Simulation summary

Formula & Symmetry & System & Theory & Distance between Y and its nearest neighbor As in the 0 charge state [angstrom] & Y displacement from the ideal lattice site, charge state 0 [angstrom] \\
\hline
cubic ordered In0.25Al0.75As & P-43m & indium-site yttrium (YIn), atomically ordered alloy & hybrid DFT (HSE06) & 2.72 & 0.02 \\